First-principles data

gas-phase reaction SbCl2(NHMe) → SbCl2 + NHMe by PBE0-D3(BJ) -> interatomic distance from antimony to the nitrogen atom of the leaving ligand in the reactant 1.988 angstrom, total WMBO to the leaving ligand 0.95, k_rel (relaxed force constant) of the bond undergoing dissociation 281 N/m, net Bader charge on the leaving group in the reactant -0.46 e, non-ZPE-corrected dissociation energy to fragments in their unrelaxed geometries 268 kJ mol⁻¹
gas-phase reaction SbCl3(NCMe) → SbCl3 + MeCN, NCMe: acetonitrile by PBE0-D3(BJ) (remark: a ligand is only loosely held) -> interatomic distance from antimony to the nitrogen atom of the leaving ligand in the reactant 2.984 angstrom, total WMBO to the leaving ligand 0.06, net Bader charge on the leaving group in the reactant 0.01 e, non-ZPE-corrected dissociation energy to fragments in their unrelaxed geometries 37 kJ mol⁻¹
gas-phase reaction SbMe2(NiPr2) → SbMe2 + NiPr2 by PBE0-D3(BJ) -> interatomic distance from antimony to the nitrogen atom of the leaving ligand in the reactant 2.028 angstrom, total WMBO to the leaving ligand 0.86, k_rel (relaxed force constant) of the bond undergoing dissociation 261 N/m, net Bader charge on the leaving group in the reactant -0.54 e, non-ZPE-corrected dissociation energy to fragments in their unrelaxed geometries 234 kJ mol⁻¹
gas-phase reaction SbMe2(hmds) → SbMe2 + hmds, hmds: bis(trimethylsilyl)amido by PBE0-D3(BJ) -> interatomic distance from antimony to the nitrogen atom of the leaving ligand in the reactant 2.059 angstrom, total WMBO to the leaving ligand 0.82, k_rel (relaxed force constant) of the bond undergoing dissociation 247 N/m, net Bader charge on the leaving group in the reactant -0.56 e, non-ZPE-corrected dissociation energy to fragments in their unrelaxed geometries 306 kJ mol⁻¹